First-principles data

pristine Cu(111), C atom (in C11H10Co2O5; bonded to 2 C and 2 Co) of the adsorbed product of the step CCTBA → CO* + C11H10Co2O5* (CCTBA dissociates at its Co-C bond), at a coverage of 1.14/nm² | r2SCAN on r2SCAN+rVV10 geometries (remark: the product may have lower forms) | ground-state partial charge on C from Bader analysis -0.24 e | final-state Bader charge of C, including the core-hole charge -1.19 e | screening electrons gained by the adsorbate with the core hole (Bader count, which overstates charge transfer) 0.90
bare Mo(110) surface, band of the up-and-down vibration of H bonded to three Mo (mixed with the in-plane vibration of H bonded to three Mo; one mode per cell) at the reacting site before the step NMe2* + H* → HNMe2 (earlier: HNMe2 dissociates at a bond to H), slab model with a cell area of 1.1 nm² | rev-vdW-DF2 (remark: not checked against measurements) | out-of-plane IR intensity per cell 0.7 km/mol
Si-I, Zn-Cr pair (Zn(Si)–Cr(i)), overall spin moment 3 μB when the defect charge is +1, 4 μB when it is 0 | HISS (remark: such values missed their lab check) | 0 K emission peak width (FWHM) for capture of a CBM electron by the +1 charge state 0.12 eV | luminescence band width at 0 K for capture of a hole by the defect with charge 0 0.12 eV
Si2=N• dangling bond near the Si3N4/polar GaN interfaces, 5.3 Å inside the a-Si3N4 layer, measured from interface 1 with the Ga-face (0001) of GaN | HISS (remark: one site in one model; shallow levels aren't counted) | stable defect charge at E_F − E_V = 0, with E_V that of GaN 1 e | stable charge state at the CBM of GaN -1 e
amorphous HfO2 on amorphous InGa3Zn2O8, O atom (bonded to 1 H at 0.96 Å, 1 Ga at 1.86 Å and 1 Zn at 2.02 Å; bonded to the added H; 0.4 Å into the amorphous InGa3Zn2O8 from the interface) at Si on Ga's site with added H (charge +2; 1.8 Å into the amorphous InGa3Zn2O8 from the interface) in a stack | HSE06 ΔSCF (remark: atoms' shifts narrowly missed their lab check; one small model of the interface; includes a wider rearrangement of the stack) | O 1s BE shift (reference: mean peak position inside the amorphous InGa3Zn2O8, defect absent) 1.85 eV
Si vacancy with added 3 H near the interface of HfO2 on Si(001), distance from interface 1 3.1 Å, within Si, upper (001) face adjoining HfO2 | r²SCAN (remark: one site in one model; includes a wider rearrangement of the stack; the carrier is trapped on other atoms nearby; not checked against measurements) | energy released on binding 3 free H atoms at constant charge +1 8.34 eV
fluorinated anatase TiO2(101) surface holding 5.2 bridging and 5.2 terminal F per nm², C atom (bonded to 3 H and C; one of 2 alike) of intact adsorbed iPrOH, at a coverage of 0.86/nm² | HSE06 ΔSCF on r2SCAN+rVV10 geometries (remark: its lab check passed, but had no case like this) | binding energy E_b of the carbon 1s level with respect to the vacuum level of the surface without adsorbates (calibrated to one measured line) 291.12 eV
a-In–Ga–Zn–O with cation ratio In:Ga:Zn = 1:1:4, Zn atom (bonded to 4 O at 1.99 to 2.06 Å), undefected host, quenched structure no. 6 | HSE06 on r2SCAN geometries (remark: such values missed their lab check; a learned potential made the glass) | ⁶⁷Zn quadrupolar coupling constant C_Q -15.6 MHz
bare NiAl(110), ordered monolayer of the thiol C10H5F17S (R-SH → RS* + ½ H2, R = 1H,1H,2H,2H-perfluorodecyl), 3.46 molecules per nm², 2 per cell | optB88-vdW on rev-vdW-DF2 geometries (remark: this kind of calculation missed its lab check; such changes were mostly too negative; noisy by about 0.05 eV) | overlayer-induced change in work function ΔW 0.10 eV
β-ZrF4(100) slab with one ZrF4 unit added, reaction ZrBr4* → ZrBr4(g) at the added Zr atom (originally bonded to 6 F), in-plane supercell area: 1.54 nm2 | RPBE//r2SCAN+rVV10 (remark: not checked against measurements; a state may be metastable) | E_des of the etch product -0.45 eV
monoclinic As2Te3, substitutional K impurity at the As site (K(As)), 4i site, CN = 3 (Te), mean d = 2.67 Å | r2SCAN+rVV10 with HSE06 band edges (remark: a lower state may be missing; not converged with the cell's size; spin-orbit coupling matters here, and is left out; this method missed its lab check) | charge-state transition level (2−/0) referenced to the VBM 0.22 eV | charge-state transition level (2−/0) under the CBM 0.54 eV
the gas-phase dissociative ionization e⁻ + Nb(iPr)Cl4 → NbCl4 + iPr⁺ + 2 e⁻ | ωB97M-V//ωB97X-D3(BJ) (remark: not checked against measurements) | thermodynamic threshold (T = 0 K) 8.57 eV
pseudomorphic Al0.25Ga0.75N on GaN(0001), N atom (bonded to 4 Ga at 1.91 to 1.99 Å; 2.3 Å from the defect's centre; 1.6 Å into the GaN from the interface at the Ga face (0001) of GaN) at interstitial H (charge -1; 2.9 Å into the GaN from the interface at the Ga face (0001) of GaN) in a stack | r2SCAN ΔSCF on HSE06 geometries (remark: atoms' shifts narrowly missed their lab check; one small model of the interface; the alloy is an ordered stand-in) | N 1s binding energy shift with respect to the same atom without the defect -0.57 eV
adsorbed C2H2 → adsorbed CHC + adsorbed H on η2-CuAl(001) with Al/Cu termination, lattice axes labelled so that b < c < a | rev-vdW-DF2 (remark: not checked against measurements) | reaction energy at infinite separation of the adsorbed species 0.93 eV
atomic I adsorbed on Si-terminated TaSi2(10-12) precovered with 7.9 Br per nm², 1.53 nm² cell | RPBE//rev-vdW-DF2 (remark: the same calculation in rev-vdW-DF2 missed its lab check on clean surfaces; the surface itself rearranges; the layer rearranges into a higher form than its reference, and a lower one may exist; an adsorbed state may be short-lived; the layer has a lower arrangement that the search missed; may include a further rebuilding of the surface) | energy of adsorption (negative = exothermic) -0.74 eV | ΔΔE_ads vs. clean surface (positive = weaker binding) 1.29 eV
pristine Al(111), ordered monolayer of the phosphonic acid C6H7O3P (R-PO(OH)2 → RPO3* + H2, R = phenyl) | optB88-vdW on rev-vdW-DF2 geometries (remark: not checked against measurements; a thicker slab binds a little more weakly; a small difference, which magnifies errors; at one density or more, the molecules pull a cation off the surface, and may etch it) | ΔE_rxn per additional molecule for a coverage change from 4.15 to 4.84 nm⁻² (exothermic if negative) -10.4 eV
O interstitial defect in the vicinity of the monoclinic HfO2(001)/a-SiO2 interface, 2.2 Å into the monoclinic HfO2 from interface 1, bonded to 2 Hf + 1 O at charge +2, bonded to 2 Hf + 1 Si at charge -2 | HSE (remark: one site in one model; a metastable level; the defect moves or rebonds away from this site; not converged with the cell's size; its depth differs with its charge; this method missed its lab check) | -1/-2 trap level above the valence band edge of amorphous SiO2 2.19 eV | conduction band minimum of amorphous SiO2 minus the (-1/-2) charge transition level 5.28 eV
periodic anatase TiO2/HfO2 (100) heterostructure, 2 and 1 cation planes in turn, stress-free, space group Imma, the ideal anatase cell's axes, single domain at 0 K and fixed strain | r2SCAN+rVV10 with PBEsol's Born charges and ε∞ (remark: this method missed its lab check; functionals give different space groups) | relative permittivity perpendicular to the layers, evaluated between ±1 MV/cm 48.4 | induced dipole moment per unit volume perpendicular to the layers at 1 MV/cm 4.19 μC/cm² | volumetric energy density on charging to 1 MV cm⁻¹ perpendicular to the layer planes 2.08 J/cm³
C on Si's site near the interface of nitrided SiO2 on the polar faces of 4H-SiC, 0.7 Å into the 4H-SiC from interface 1, the Si face, (0001), of 4H-SiC against nitrided SiO2, at a site bonded to 3 C + 1 N | HISS (remark: one site in one model; shallow levels aren't counted) | most stable defect charge state at the valence-band edge of 4H-SiC 1 e | stable defect charge in the n-type limit (E_F = E_CBM) of 4H-SiC -2 e
elementary step Al(CH3)3* → Al(CH3)2* + CH3* on Al3Sc(111) (Al/Sc termination) precovered with 5.2 I per nm², periodic surface cell of 1.16 square nanometres | RPBE//rev-vdW-DF2 (remark: the layer rearranges into a higher form than its reference, and a lower one may exist; it binds differently on the clean surface) | transition-state energy relative to that on the clean surface, both referenced to the gas phase 1.44 eV
a-In–Ga–Zn–O with cation ratio In:Ga:Zn = 3:2:1, In atom (neighbours O at 2.05, 2.11, 2.11, 2.22 and 2.26 Å; nearest metal Ga at 2.91 Å; 2.28 Å from the defect) at an O vacancy (charge +2; the missing O was bonded to 1 In and 2 Ga; nearest metals In at 2.3 Å, Ga at 2.3 Å, Ga at 2.4 Å, In at 2.9 Å and In at 3.4 Å) | HSE06 ΔSCF on r2SCAN geometries (remark: not checked against measurements; a learned potential made the glass; includes a lasting rearrangement of the glass; without the cell's charged background, about 0.2 eV higher per unit of positive charge) | ΔBE(In 3d) relative to the In mean in the defect-free film 0.58 eV
Br-covered GaAs(110) at a coverage of 5.9 Br atoms/nm², starting from the clean surface, removal of one surface atom as GaBr(g), in-plane supercell area: 1.35 nm2 | rev-vdW-DF2//r2SCAN+rVV10 (remark: not checked against measurements; a rebuilt layer, which a real surface needn't reach; an upper bound) | removal energy at the easiest site found, with any ligands taken from the surface 1.91 eV
crystalline GaAlAs2 (P-4m2) with 3.4×10²⁰ cm⁻³ of Zn impurities at 3.12% Al-site occupancy, ordered alloy, neutral dopants in a periodic supercell, undoped r2SCAN lattice parameters, without SOC | r²SCAN (remark: not checked against measurements) | Γ-valley energy relative to the conduction band minimum in the undoped host 0.074 eV | doping-induced shift of the Γ valley relative to the conduction band edge -0.003 eV | energy of the electron valley a fraction 0.94 from Γ toward M, referenced to the CBM, undoped host 0.304 eV | doping-induced change in the energy of the electron valley at 0.94 along the Γ→M line above the conduction band edge 0.009 eV
wurtzite AlN, Si-vacancy pair (Si(Al)–V(Al)), total magnetization (μB): 1 for q = -1, 0 for q = -2, metastable minimum for q = -1 | HISS (remark: such values missed their lab check) | 0 K emission peak width (FWHM) for capture of a CBM electron by the -1 charge state 0.60 eV | luminescence band width at 0 K for capture of a hole by the defect with charge -2 0.58 eV